{"compound": "Pb2SSeTe2", "space_group": "C2/m", "method": "rSCAN", "electronic density of states near the Fermi level (within about 0.4 eV) [states/eV per atom]": 0.388}
{"compound": "Ti6ZnSn", "space_group": "P-6m2, No. 187", "method": "DFT (PBEsol)", "E_f [eV per atom]": -0.23}
{"compound": "InGaNAs", "space_group": "R3m, No. 160", "method": "DFT (PBE)", "cell volume per atom [Å³/atom]": 19.8}
{"compound": "magnesium silicon arsenide", "space_group": "Pna21, No. 33", "method": "vdW-DF-cx", "cell volume per atom [Å³/atom]": 24.1}